With DFT (PBEsol), we obtain for a (110) slab of MgHfZrPd (P4mm, No. 99) (6.9 Å thick film) a work function of 3.9 eV. With vdW-DF, we obtain for a (11$\bar{2}$0) slab of Ti$_{4}$C$_{2}$GeSn (P$\bar{6}$m2, No. 187) (4.7 Å thick film) a work function of 3.2 eV. Calculations on a slab model of the (11$\bar{2}$0) surface of AgZnGa (~9 Å thick, outermost Ag replaced by Au) with DFT (r2SCAN) yield a work function of 4.6 eV. Calculations on a (001) slab of InSn (Pmmn, No. 59) (20.1 Å thick film) with rev-vdW-DF2 (remark: doubtful) yield a work function of 4.2 eV. Calculations on a (010) slab of HfIn$_{2}$ (Cmmm, No. 65) (20.2 Å thick film) with rMS-RPBEl yield a work function of 3.8 eV. With r2SCAN-L, we obtain for a W atom occupying a Ta lattice site (WTa) in a sheet of PtTa$_{2}$Se$_{6}$ (sublattice concentration 1/6) (remark: doubtful) a work function of 4.9 eV. Calculations on a (100) film of ZrAu2Al2 (about 8 Å thick, with Ga for the outermost Al) with hybrid DFT (HSE06) (remark: doubtful: the cells may differ in a second way, such as a distortion that only some of them made, so their differences needn't come from the stated change) yield a work function of 4.3 eV. With hybrid DFT (HSE06), we obtain for the (10-10) surface of Nb2ZnAl3 (P63/mmc) (8.9 Å film) a work function of 4.2 eV. Calculations on a (10$\bar{1}$0) slab of CoPt$_{2}$ (P$\bar{6}$2m, No. 189) (12.6 Å thick film) with HISS (remark: doubtful) yield a work function of 5.0 eV. Calculations on the (101) surface of Ti2Ge (P4/nmm) (9.7 Å film) with HSEsol yield a work function of 3.0 eV. Calculations on a (110) slab of Sc$_{2}$Ag$_{3}$ (I4/mmm, No. 139) (7.4 Å thick film) with DFT (r2SCAN) yield a work function of 3.9 eV. Calculations on the (001) surface of ZrPdIn2 (Cmcm) (13.9 Å film) with hybrid DFT (HSE06) yield a work function of 4.1 eV. With DFT (LDA), we obtain for a (110) slab of MgTaIrZn (F$\bar{4}$3m, No. 216) (17.7 Å thick film) a work function of 4.6 eV. Calculations on a (010) slab of Ga$_{5}$Ge (Cmmm, No. 65) (17.9 Å thick film) with hybrid DFT (HSE06) yield a work function of 4.3 eV. With DFT (r2SCAN), we obtain for a (100) slab of ZrZn$_{2}$Sb (I$\bar{4}$m2, No. 119) (6.0 Å thick film) a work function of 4.1 eV. Calculations on a (110) slab of ScHfRuCo (F$\bar{4}$3m, No. 216) (8.9 Å thick film) with vdW-DF3-opt1 yield a work function of 4.4 eV. With DFT (r2SCAN), we obtain for a (11$\bar{2}$0) slab of MoNiCu (P$\bar{6}$m2, No. 187) (6.1 Å thick film) a work function of 5.0 eV. With optB88-vdW, we obtain for a (10$\bar{1}$1) slab of Ir$_{2}$Rh (P$\bar{3}$m1, No. 164) (11.0 Å thick film) a work function of 5.6 eV. With DFT (r2SCAN), we obtain for a (001) slab of WPd$_{4}$ (I4/m, No. 87) (5.7 Å thick film) a work function of 4.6 eV. Calculations on a (110) slab of NbW$_{3}$Mo$_{2}$ (Imma, No. 74) (4.0 Å thick film) with DFT (r2SCAN) yield a work function of 4.2 eV. With DFT (r2SCAN), we obtain for a (10$\bar{1}$0) slab of YScSe$_{2}$ (P$\bar{3}$m1, No. 164) (9.9 Å thick film) a work function of 3.5 eV. With SOGGA, we obtain for a (110) slab of Hf$_{4}$C$_{3}$N (P4/mmm, No. 123) (4.6 Å thick film) (remark: doubtful) a work function of 2.8 eV. Calculations on a (110) slab of V$_{4}$Mo$_{4}$Cr (I4/mmm, No. 139) (19.2 Å thick film) with DFT (r2SCAN) yield a work function of 4.7 eV. With hybrid DFT (HSE06), we obtain for a (11$\bar{2}$0) slab of Pt$_{2}$NiCuAl$_{6}$ (P3m1, No. 156) (8.3 Å thick film) a work function of 4.8 eV. Calculations on a (100) slab of Rb$_{2}$OsCl$_{4}$Br$_{2}$ (I4/mmm, No. 139) (10.7 Å thick film) with DFT (PBEsol) yield a work function of 5.3 eV. Calculations on a (010) film of RuIrCo3 (about 7 Å thick (on the ordered crystal's own axes)) with optPBE-vdW yield a work function of 5.2 eV. Calculations on a (100) slab of Pd$_{3}$Ag$_{4}$ (Immm, No. 71) (7.0 Å thick film) with DFT (PBEsol) yield a work function of 4.6 eV. Calculations on the (110) facet of Ca2AgN (Cmcm, #63) (t_film = 10.4 Å) with hybrid DFT (HSE06) yield a work function of 2.5 eV. With DFT (PBEsol), we obtain for a (100) slab of NbMo$_{4}$ (I4/m, No. 87) (7.1 Å thick film) a work function of 4.3 eV. Calculations on a (110) slab of RhPdZnGa (P4mm, No. 99) (12.9 Å thick film) with HSE12 yield a work function of 4.8 eV. Calculations on a slab model of the (101) surface of Hf$_{3}$Ru$_{2}$Pd (t$_{film}$ ≈ 12 Å, surface ∥ parent {310}_cubic) with HSE12s yield a work function of 3.6 eV. With MVS, we obtain for the (101) surface of Ta2Nb2Ru (I4/mmm) (9.4 Å film) a work function of 3.4 eV.